DFT results

1. As diffusion along the Σ11 (113)[1-10] symmetric tilt grain boundary in fcc Ir: r²SCAN (remark: this method missed its lab check) vacancy-mediated migration barrier of substitutional As on Ir sites along [1-10], as an As–vacancy pair 1.90 eV